Computed values

RPBE ΔSCF on r2SCAN+rVV10 geometries run on clean TiN(100), surface Ti atom (bonded to 5 N, and to C of the adsorbate; 0.1 Å below the adsorbate-free surface's top heavy atom; one of 4 alike) beside reacted CF (split into C (on N and Ti) and F (on Ti)), coverage 0.86 per nm² (remark: its lab check passed, but had no case like this; its calibration, in a metal, may not carry over; other products may be lower) finished: core-level Ti 2p3/2 binding energy (from the Fermi level, calibrated to one measured line) = 454.87 eV